Simulation summary

According to r2SCAN, a (1 0 0)-oriented surface of rock-salt scandium monoselenide (Fm-3m) (top layer ScSe, then ScSe) has a scalar surface stress ½ Tr f (positive if tensile) of 3.3 N/m. According to r2SCAN+rVV10, a (1 0 0)-oriented surface of orthorhombic Ge1 Hg1 Se4 Sr1 (Ama2) (top layer a half layer of Sr, then Se) has a scalar surface stress ½ Tr f (positive if tensile) of -0.2 N/m. According to r2SCAN+rVV10, a (1 0 -1)-oriented surface of monoclinic Ca6 Se1 Te5 (C2/m) (top layer Ca, then Ca4Te5Se) has a scalar surface stress ½ Tr f (positive if tensile) of 0.8 N/m. According to r2SCAN, a (1 0 0)-oriented surface of monoclinic Nb1 Sc2 (C2/m) (top layer Sc, then ScNb) has a scalar surface stress ½ Tr f (positive if tensile) of 0.8 N/m. According to r2SCAN, the (001) surface of Cu3Al (Pmmn) (ending in 2 Cu over CuAl) has a scalar surface stress ½ Tr f (positive if tensile) of 1.1 N/m. At the r2SCAN level, the (10-12) surface of LaCuSi (P63/mmc) (ending in CuSi over 2 La) shows a scalar surface stress ½ Tr f (positive if tensile) of 0.7 N/m. At the r2SCAN level, a (0 1 0)-oriented surface of monoclinic B1 Co2 Ta1 (P2_1/c) (top layer 2 Co, then TaB) shows a scalar surface stress ½ Tr f (positive if tensile) of 4.0 N/m. According to r2SCAN+rVV10, the (001) surface of C13H10CdFNO5 (P-1) (ending in H over CHF, 2 C and 2 C) has a scalar surface stress ½ Tr f (positive if tensile) of 0.1 N/m. According to r2SCAN, a (0 1 0)-oriented surface of monoclinic Ca3 Ge2 P4 (P2_1/c) (top layer Ca2P, then P) has a scalar surface stress ½ Tr f (positive if tensile) of 0.7 N/m. At the r2SCAN+rVV10 level, a (1 3 0)-oriented surface of orthorhombic Au1 Ba1 Gd1 Se3 (Cmcm) (top layer Au, then BaSe) shows a scalar surface stress ½ Tr f (positive if tensile) of 0.6 N/m. According to r2SCAN, a (1 0 0)-oriented surface of tetragonal Co1 Ga5 Tm1 (P4/mmm) (top layer a half layer of Ga, then TmCoGa2) has a scalar surface stress ½ Tr f (positive if tensile) of 1.8 N/m. According to r2SCAN, a (1 0 0)-oriented surface of cubic silicon dicarbodiimide (Pn-3m) (top layer a half layer of Si, then 2 N) has a scalar surface stress ½ Tr f (positive if tensile) of -0.1 N/m. At the r2SCAN level, a (1 0 0)-oriented surface of tetragonal Au1 Pd1 Zn2 (P4/mmm) (top layer a half layer of Zn, then PdAu) shows a scalar surface stress ½ Tr f (positive if tensile) of 1.3 N/m. According to r2SCAN, the (112) surface of ZrCuGe2 (P4/nmm) (ending in Ge over Zr2Cu2Ge2) has a scalar surface stress ½ Tr f (positive if tensile) of 1.8 N/m. At the r2SCAN level, the (10-10) surface of Y3NiZn3Ge2 (P-62m) (ending in Y over Ge) shows a scalar surface stress ½ Tr f (positive if tensile) of 1.1 N/m. At the r2SCAN+rVV10 level, a (0 0 1)-oriented surface of monoclinic B1 K3 S3 (P2_1/c) (top layer K, then KS) shows a scalar surface stress ½ Tr f (positive if tensile) of 0.3 N/m.